{"formula": "(11-20)-oriented Ta2W2CN3 surface", "sg": "#156", "case": "slab thickness = 7.3 Å", "xc": "r²SCAN", "E_vac − EF [eV]": 4.7}
{"formula": "Ta2WSi6", "sg": "C222", "case": "(001) surface, 13.0 Å film", "xc": "PBE", "E_vac − EF [eV]": 3.9}
{"formula": "(100)-oriented YIrCoSi2 surface", "sg": "#119", "case": "slab thickness = 6.0 Å", "xc": "PBE", "E_vac − EF [eV]": 4.3}
{"formula": "(100)-oriented beta-Sn-type indium monoantimonide surface", "case": "slab thickness = 11.6 Å", "xc": "PBEsol", "E_vac − EF [eV]": 4.4, "measured": "InSb (zinc blende, F-43m): work function = 4.77 eV"}
{"formula": "(100)-oriented epsilon-dititanium nitride surface", "case": "slab thickness = 5.0 Å", "xc": "PBE", "E_vac − EF [eV]": 3.4}
{"formula": "(11-20)-oriented Sc4CdPb surface", "sg": "#187", "case": "slab thickness = 7.5 Å", "xc": "PBEsol", "E_vac − EF [eV]": 3.8}
{"formula": "(11-20)-oriented ordered Ta0.5Nb0.5N surface", "sg": "#187", "case": "slab thickness = 4.4 Å", "xc": "PBEsol", "E_vac − EF [eV]": 4.1}
{"formula": "YCBr", "sg": "#12", "case": "two-dimensional structure, 1L nanosheet", "xc": "r2SCAN+rVV10", "E_vac − EF [eV]": 4.6}
{"formula": "(100)-oriented Co2NiSi6 surface", "sg": "#71", "case": "slab thickness = 5.7 Å", "xc": "PBE", "E_vac − EF [eV]": 4.9}
{"formula": "CaAl2Si2", "case": "(11-20)-oriented slab, thickness of about 8 Å, with substitution of the outermost Ca by Li", "xc": "SCAN", "E_vac − EF [eV]": 5.0}
{"formula": "elemental rhodium", "case": "(001)-oriented slab, thickness: approx. 12 Å", "xc": "PBE", "E_vac − EF [eV]": 5.1}
{"formula": "(101)-oriented NiIn2 surface", "sg": "#140", "case": "slab thickness = 10.5 Å", "xc": "PBE", "E_vac − EF [eV]": 4.2}